{"formula": "AlH(CH₃)₂F* → AlH(CH₃)₂* + F* on the Al-terminated RuAl(100) surface", "xc": "harmonic transition-state theory on optB88-vdW//rev-vdW-DF2", "remark": "the same calculation in rev-vdW-DF2 missed its lab check on barriers", "log10 of the forward rate coefficient in s⁻¹ at 200 °C": 7.7, "log10 of the forward rate coefficient in s⁻¹ at 300 °C": 8.7, "log10 of the forward rate coefficient in s⁻¹ at 400 °C": 9.3, "log10 of the backward rate constant in site⁻¹ s⁻¹ at 300 °C and unit coverages": 10.3}
{"formula": "CH₃CH(CH₂)OH* → CH₃C(CH₂)OH* + H* on Ir(111)", "xc": "harmonic transition-state theory on RPBE//rev-vdW-DF2", "log10 of the forward rate coefficient in s⁻¹ at 200 °C": 10.4, "log10 of the forward rate coefficient in s⁻¹ at 300 °C": 10.9, "log10 of the forward rate coefficient in s⁻¹ at 400 °C": 11.3, "log10 of the backward rate constant in site⁻¹ s⁻¹ at 300 °C and unit coverages": 9.9}
{"formula": "reaction Ru(hfac)2(CO)* → Ru(hfac)(CO)* + hfac* on Ru(0001)", "case": "hfac: hexafluoroacetylacetonate", "xc": "harmonic transition-state theory on rev-vdW-DF2", "remark": "this method missed its lab check on barriers; the saddle has no imaginary mode on a rigid slab", "log10 of the forward rate coefficient in s⁻¹ at 200 °C": 2.5, "log10 of the forward rate coefficient in s⁻¹ at 300 °C": 4.4, "log10 of the forward rate coefficient in s⁻¹ at 400 °C": 5.8, "log10 of the backward rate constant in site⁻¹ s⁻¹ at 300 °C and unit coverages": 2.8}
{"formula": "elementary step CHCHCC* + * → C₂H₂* + C2* on Mo(321)", "xc": "harmonic transition-state theory on rev-vdW-DF2", "remark": "this method missed its lab check on barriers", "log10 of the forward rate coefficient in s⁻¹ at 200 °C": 5.6, "log10 of the forward rate coefficient in s⁻¹ at 300 °C": 6.9, "log10 of the forward rate coefficient in s⁻¹ at 400 °C": 7.8, "log10 of the backward rate constant in site⁻¹ s⁻¹ at 300 °C and unit coverages": 1.2}
{"formula": "dissociation of adsorbed Ti(CH₃)Br₃ into adsorbed TiBr₃ and CH₃ on the Al-terminated Al₃Ti(110) surface", "xc": "harmonic transition-state theory on r2SCAN+rVV10//rev-vdW-DF2", "remark": "the same calculation in rev-vdW-DF2 missed its lab check on barriers; a stray imaginary mode, so a lower structure may lie near; may include the slab's own magnetism; no saddle was found on the path", "log10 of the forward rate coefficient in s⁻¹ at 200 °C": 10.4, "log10 of the forward rate coefficient in s⁻¹ at 300 °C": 11.2, "log10 of the forward rate coefficient in s⁻¹ at 400 °C": 11.9}
{"formula": "the reaction SiBr2Cl2* → SiBrCl2* + Br* on Si-terminated hexagonal MoSi2(10-11)", "xc": "harmonic transition-state theory on r2SCAN+rVV10//rev-vdW-DF2", "remark": "the same calculation in rev-vdW-DF2 missed its lab check on barriers; the surface itself rearranges", "log10 of the forward rate coefficient in s⁻¹ at 200 °C": 5.0, "log10 of the forward rate coefficient in s⁻¹ at 300 °C": 6.3, "log10 of the forward rate coefficient in s⁻¹ at 400 °C": 7.3, "log10 of the backward rate constant in site⁻¹ s⁻¹ at 300 °C and unit coverages": -2.4, "reactive sticking coefficient at 300 °C (log10)": -6.5}
{"formula": "reaction Ru(C6H6)* → Ru(cyclo[CCHCHCHCHCH])* + H* on Ru/Si-terminated CsCl-type RuSi(110)", "xc": "harmonic transition-state theory on optB88-vdW//rev-vdW-DF2", "remark": "the same calculation in rev-vdW-DF2 missed its lab check on barriers", "log10 of the forward rate coefficient in s⁻¹ at 200 °C": -5.0, "log10 of the forward rate coefficient in s⁻¹ at 300 °C": -2.0, "log10 of the forward rate coefficient in s⁻¹ at 400 °C": 0.2, "log10 of the backward rate constant in site⁻¹ s⁻¹ at 300 °C and unit coverages": 9.6}
{"formula": "N₂* dissociation to 2 N* on Co(0001)", "xc": "harmonic transition-state theory on r2SCAN+rVV10//rev-vdW-DF2", "remark": "the same calculation in rev-vdW-DF2 missed its lab check on barriers", "log10 of the forward rate coefficient in s⁻¹ at 200 °C": -8.3, "log10 of the forward rate coefficient in s⁻¹ at 300 °C": -4.7, "log10 of the forward rate coefficient in s⁻¹ at 400 °C": -2.3, "log10 of the backward rate constant in site⁻¹ s⁻¹ at 300 °C and unit coverages": -1.0, "reactive sticking coefficient at 300 °C (log10)": -15.2}
{"formula": "reaction cyclo[C(CH2CH3)(Si)CHCHCHCH]* → (EtCp)* + Si* on Ni-terminated δ-Ni2Si(100) (axes b < a < c)", "xc": "harmonic transition-state theory on r2SCAN+rVV10//rev-vdW-DF2", "remark": "the same calculation in rev-vdW-DF2 missed its lab check on barriers", "log10 of the forward rate coefficient in s⁻¹ at 200 °C": 4.8, "log10 of the forward rate coefficient in s⁻¹ at 300 °C": 6.4, "log10 of the forward rate coefficient in s⁻¹ at 400 °C": 7.4}
{"formula": "the reaction cyclo[CH(SiCl3)CHCHCHCH]* → (Cp)* + SiCl3* on Ni/Si-terminated NiSi(010) (axes b < a < c)", "xc": "harmonic transition-state theory on RPBE//rev-vdW-DF2", "log10 of the forward rate coefficient in s⁻¹ at 200 °C": -7.1, "log10 of the forward rate coefficient in s⁻¹ at 300 °C": -3.4, "log10 of the forward rate coefficient in s⁻¹ at 400 °C": -0.8, "log10 of the backward rate constant in site⁻¹ s⁻¹ at 300 °C and unit coverages": -5.4, "reactive sticking coefficient at 300 °C (log10)": -16.5}
{"formula": "H₂* → 2 H* on Co/Si-terminated CoSi₂(110)", "xc": "harmonic transition-state theory on RPBE//rev-vdW-DF2", "log10 of the forward rate coefficient in s⁻¹ at 200 °C": 11.8, "log10 of the forward rate coefficient in s⁻¹ at 300 °C": 12.1, "log10 of the forward rate coefficient in s⁻¹ at 400 °C": 12.3, "log10 of the backward rate constant in site⁻¹ s⁻¹ at 300 °C and unit coverages": 11.7, "reactive sticking coefficient at 300 °C (log10)": -1.2}
{"formula": "CH₃CC* → CH₂CC* + H* on the N-terminated ε-TaN(101̄1) surface", "xc": "harmonic transition-state theory on rev-vdW-DF2", "remark": "this method missed its lab check on barriers", "log10 of the forward rate coefficient in s⁻¹ at 200 °C": 8.2, "log10 of the forward rate coefficient in s⁻¹ at 300 °C": 9.0, "log10 of the forward rate coefficient in s⁻¹ at 400 °C": 9.6, "log10 of the backward rate constant in site⁻¹ s⁻¹ at 300 °C and unit coverages": 1.6}
{"formula": "CH₂NH* dissociation into CH₂* and NH* on the Al/Ir-terminated IrAl(110) surface", "xc": "harmonic transition-state theory on r2SCAN+rVV10//rev-vdW-DF2", "remark": "the same calculation in rev-vdW-DF2 missed its lab check on barriers", "log10 of the forward rate coefficient in s⁻¹ at 200 °C": 3.8, "log10 of the forward rate coefficient in s⁻¹ at 300 °C": 5.5, "log10 of the forward rate coefficient in s⁻¹ at 400 °C": 6.7, "log10 of the backward rate constant in site⁻¹ s⁻¹ at 300 °C and unit coverages": 4.7, "reactive sticking coefficient at 300 °C (log10)": 0.0}
{"formula": "scission of CH₃CH₂CHCH₂* into CH₃CH₂CHCH* and H* on the (011) face of PtSi terminated by Si (axes b < a < c)", "xc": "harmonic transition-state theory on r2SCAN+rVV10//rev-vdW-DF2", "remark": "the same calculation in rev-vdW-DF2 missed its lab check on barriers", "log10 of the forward rate coefficient in s⁻¹ at 200 °C": -3.6, "log10 of the forward rate coefficient in s⁻¹ at 300 °C": -0.6, "log10 of the forward rate coefficient in s⁻¹ at 400 °C": 1.4, "log10 of the backward rate constant in site⁻¹ s⁻¹ at 300 °C and unit coverages": -0.3, "reactive sticking coefficient at 300 °C (log10)": -0.5}
{"formula": "the reaction TaBr4* → TaBr3* + Br* on Al-terminated Al3Ta(110)", "xc": "harmonic transition-state theory on RPBE//rev-vdW-DF2", "log10 of the forward rate coefficient in s⁻¹ at 200 °C": 9.7, "log10 of the forward rate coefficient in s⁻¹ at 300 °C": 10.2, "log10 of the forward rate coefficient in s⁻¹ at 400 °C": 10.6, "log10 of the backward rate constant in site⁻¹ s⁻¹ at 300 °C and unit coverages": 7.2}
{"formula": "reaction Rh(acac)* + O* → Rh* + CH3C(O)2CHC(CH3)O* on Rh(111)", "case": "acac: acetylacetonate", "xc": "harmonic transition-state theory on optB88-vdW//rev-vdW-DF2", "remark": "the same calculation in rev-vdW-DF2 missed its lab check on barriers; the saddle is only one stage's, and another may be higher; DFT didn't follow the whole path", "log10 of the forward rate constant in s⁻¹ at 200 °C, per site at unit coverages": -2.3, "log10 of the forward rate constant in s⁻¹ at 300 °C, per site at unit coverages": 0.2, "log10 of the forward rate constant in s⁻¹ at 400 °C, per site at unit coverages": 2.0, "log10 of the backward rate constant in site⁻¹ s⁻¹ at 300 °C and unit coverages": 10.8}
{"formula": "HF* dissociation to F* and H* on the Si-terminated NbSi₂(101̄2) surface", "xc": "harmonic transition-state theory on r2SCAN+rVV10//rev-vdW-DF2", "remark": "the same calculation in rev-vdW-DF2 missed its lab check on barriers", "log10 of the forward rate coefficient in s⁻¹ at 200 °C": 11.1, "log10 of the forward rate coefficient in s⁻¹ at 300 °C": 11.1, "log10 of the forward rate coefficient in s⁻¹ at 400 °C": 11.2, "log10 of the backward rate constant in site⁻¹ s⁻¹ at 300 °C and unit coverages": -2.5, "reactive sticking coefficient at 300 °C (log10)": -0.9}
{"formula": "elementary step CH₃C(C)CH* + * → CH₃CC* + CH* on Ni(111)", "xc": "harmonic transition-state theory on rev-vdW-DF2", "remark": "this method missed its lab check on barriers", "log10 of the forward rate coefficient in s⁻¹ at 200 °C": 3.4, "log10 of the forward rate coefficient in s⁻¹ at 300 °C": 5.1, "log10 of the forward rate coefficient in s⁻¹ at 400 °C": 6.3, "log10 of the backward rate constant in site⁻¹ s⁻¹ at 300 °C and unit coverages": 4.3}
{"formula": "scission of SiOCH₃* into CH₃O* and Si* on an Si-terminated TaSi₂(101̄2) surface", "xc": "harmonic transition-state theory on RPBE//rev-vdW-DF2", "log10 of the forward rate coefficient in s⁻¹ at 200 °C": 1.5, "log10 of the forward rate coefficient in s⁻¹ at 300 °C": 3.3, "log10 of the forward rate coefficient in s⁻¹ at 400 °C": 4.6, "log10 of the backward rate constant in site⁻¹ s⁻¹ at 300 °C and unit coverages": 4.1}
{"formula": "reaction Ni(CH2CHCH2)(Cp)* → Ni(CH2CHCH2)* + (Cp)* on Al/Ni-terminated NiAl(110) precovered with 12.8 Al per nm²", "case": "supercell area of 0.94 nm²", "xc": "harmonic transition-state theory on optB88-vdW//rev-vdW-DF2", "remark": "the same calculation in rev-vdW-DF2 missed its lab check on clean surfaces' barriers; DFT didn't follow the whole path", "log10 of the forward rate coefficient in s⁻¹ at 200 °C": 8.7, "log10 of the forward rate coefficient in s⁻¹ at 300 °C": 9.5, "log10 of the forward rate coefficient in s⁻¹ at 400 °C": 10.0, "reactive sticking coefficient at 300 °C (log10)": -0.7}
{"formula": "the reaction C2H2* → 2 CH* on Al/Rh-terminated RhAl(110)", "xc": "harmonic transition-state theory on RPBE//rev-vdW-DF2", "log10 of the forward rate coefficient in s⁻¹ at 200 °C": -8.5, "log10 of the forward rate coefficient in s⁻¹ at 300 °C": -4.7, "log10 of the forward rate coefficient in s⁻¹ at 400 °C": -2.0, "log10 of the backward rate constant in site⁻¹ s⁻¹ at 300 °C and unit coverages": 7.9, "reactive sticking coefficient at 300 °C (log10)": -7.2}
{"formula": "TiI₃* → TiI₂* + I* on N/Ti-terminated TiN(100)", "xc": "harmonic transition-state theory on rev-vdW-DF2", "remark": "this method missed its lab check on barriers; the saddle has no imaginary mode on a rigid slab", "log10 of the forward rate coefficient in s⁻¹ at 200 °C": 6.1, "log10 of the forward rate coefficient in s⁻¹ at 300 °C": 7.3, "log10 of the forward rate coefficient in s⁻¹ at 400 °C": 8.0, "log10 of the backward rate constant in site⁻¹ s⁻¹ at 300 °C and unit coverages": 10.9}